PET-OMat-S (machine-learned potential) run on AgSn2Sb (R-3m) finished: bulk modulus = 44 GPa
MACE-MPA-0 (machine-learned potential) run on Ti4SnBiN2 (P-6m2) finished: bulk modulus = 125 GPa
PBEsol run on Nb2Mo3 (R-3m) finished: bulk modulus = 240 GPa
PBEsol run on Nb3CoSb (P21/m) finished: bulk modulus = 164 GPa
PET-OMAD-S+D3(BJ) (machine-learned potential) run on Sr3In3Sn2GeH3 (R3) finished: bulk modulus = 44 GPa
SevenNet-l3i5 (machine-learned potential) run on Fe7InN2 (Fm-3m) finished: bulk modulus = 258 GPa
r²SCAN run on MnCo4Ni4 (I4/mmm) finished: bulk modulus = 199 GPa
SevenNet-0 (machine-learned potential) run on Fe2PdPtTe8 (C2/m) finished: bulk modulus = 44 GPa
PBEsol run on Y8FeGa2 (C2/m) finished: bulk modulus = 55 GPa
PBEsol run on CoPtCu4 (P-3m1) finished: bulk modulus = 196 GPa
PET-MAD-S 1.6 (machine-learned potential) run on MgHg2S3 (Imm2) finished: bulk modulus = 55 GPa
PBEsol run on GaAl4PAs4 (Cm) finished: bulk modulus = 74 GPa
SevenNet-0 (machine-learned potential) run on CaInGaF6 (P312) finished: bulk modulus = 31 GPa
PBEsol run on Zr3CoBi (P21/m) finished: bulk modulus = 108 GPa
PBEsol run on Mn2CrGeN (I4/mcm) (remark: doubtful) finished: bulk modulus = 228 GPa
r²SCAN run on Cs2YbCl4 (I4/mmm) finished: bulk modulus = 22 GPa
SevenNet-0 (machine-learned potential) run on ZrIr2Cu (P4/mmm) finished: bulk modulus = 239 GPa
SevenNet-0 (machine-learned potential) run on Sc6Ir3RhCu2 (Cm) finished: bulk modulus = 124 GPa
MACE-MPA-0 (machine-learned potential) run on CaMg2Cu2 (P-1) finished: bulk modulus = 39 GPa
PBEsol run on ZnNbF6 (R-3) finished: bulk modulus = 18 GPa
Stillinger-Weber (force field) run on Hg2Zn3Se3STe (Pm) finished: bulk modulus = 70 GPa
EAM (force field) run on Ta5Fe (P4/mmm) finished: bulk modulus = 173 GPa
PET-MAD-S 1.6 (machine-learned potential) run on Mo3PtSeS3Te4 (R3m) finished: bulk modulus = 64 GPa
MACE-MPA-0 (machine-learned potential) run on ordered Al0.5Ga0.5O (Imm2) finished: bulk modulus = 117 GPa
PBEsol run on Sc4Pt2Ag (R-3m) finished: bulk modulus = 111 GPa
MACE-MPA-0 (machine-learned potential) run on Nb6CuAs2 (P-62m) (remark: doubtful: the cell is unstable against strain in DFT) finished: bulk modulus = 175 GPa
SevenNet-l3i5 (machine-learned potential) run on Hf5CoZn4 (P4/mmm) (remark: doubtful: it relaxed to a cell whose proportions differ from the given one's by over 8%) finished: bulk modulus = 125 GPa
PBEsol run on ordered Al0.75In0.25N (Pm-3m) finished: bulk modulus = 235 GPa
PET-MAD-S 1.6 (machine-learned potential) run on Li3Lu3Se5S (Cm) finished: bulk modulus = 46 GPa
PET-OMat-S (machine-learned potential) run on B4Si4Ge4As3P (P2) finished: bulk modulus = 100 GPa
HSE06 run on CaRh3Ge2 (P6/mmm) finished: bulk modulus = 152 GPa
MACE-MPA-0 (machine-learned potential) run on La2Hf2O5Se2 (I4/mmm) finished: bulk modulus = 99 GPa